Q: What does r2SCAN meta-GGA give for Rh2CdAu3Zn6 (space group I4mm)?
A: The energy of formation is -0.28 eV per atom.